## rutile germanium dioxide (space group P42/mnm), Cu_Ge defect, charge -2, spin 1/2, about C2h symmetry, nucleus: Ge with 6 O at 1.80 to 1.93 Å, 2.83 Å from the atom with the most spin, mean of 2 alike
r²SCAN on HSE06 geometries results
nuclear quadrupole coupling constant CQ of ⁷³Ge: -27.9 MHz
atomic spin population (Voronoi partitioning): 0.000 electrons